Computed values

DFT-PBE run on CoSnS3 [R3c, rhombohedral], spins ferromagnetic finished: formation enthalpy = -0.28 eV per atom
PW91 run on body-centered cubic Au (remark: doubtful) finished: density of states within about 0.2 eV of the Fermi energy = 0.281 states/eV per atom
PET-OMat-S (machine-learned potential) run on PbHgS2 [P-4m2, tetragonal] (remark: without LO-TO splitting) finished: highest Γ-point phonon frequency = 227 cm^-1
DFT (LDA) run on La2FeAlO6 [P4/mmm, tetragonal] (remark: doubtful: it includes the strain energy of another functional's geometry) finished: formation enthalpy = -3.25 eV per atom
RPBE run on β-Li2SO4 [P21/c], -3% uniaxial strain along [010], other dimensions held finished: strain energy = 2.422 meV/atom, stress along the uniaxial loading direction (positive for tension) = -2.014 GPa
SevenNet-0 (machine-learned potential) run on monoclinic Ni3Se4, +1.5% biaxial strain in the (010) plane finished: strain energy = 1.579 meV/atom, half-trace of the in-plane stress tensor (compression negative) = 0.969 GPa
TPSS run on SnSrTi2O6 [Amm2] (remark: doubtful) finished: electron band mass = 1.35 m_e
PET-OMat-S+D3(BJ) (machine-learned potential) run on Ga2TeSe [P-6m2, hexagonal] finished: mean atomic volume = 27.2 Å3/atom
r2SCAN+rVV10 run on CdHgSe2 [P-4m2, tetragonal], -1.5% biaxial strain in the (001) plane finished: mean atomic volume = 28.7 Å3/atom
DFT-PBE run on Bi4Sb2S9, sheet finished: IP = 6.32 eV
PET-OMat-S (machine-learned potential) run on Ta7TiC8 [Pmmm, orthorhombic] finished: formation enthalpy = -0.69 eV per atom
MACE-MPA-0 (machine-learned potential) run on CsRbAgAsCl6 [F-43m, cubic] finished: mean atomic volume = 29.4 Å3/atom
DFT-PBEsol run on TaMg [Pm-3m, cubic] finished: computed band gap = 0.00 eV
PET-OMAD-S (machine-learned potential) run on In3Ga2AlSb6 [Cm, monoclinic] (remark: without LO-TO splitting) finished: highest Γ-point phonon frequency = 299 cm^-1
PBE0+D3(BJ) run on TaVO5 [Pmn21, orthorhombic], +0.8% biaxial strain in the (010) plane finished: computed band gap = 3.89 eV
PBE+D4+SOC run on CdZnS2 [P-4m2, tetragonal], on the lattice of CdZnSe2 finished: computed minimum direct band gap = 1.037 eV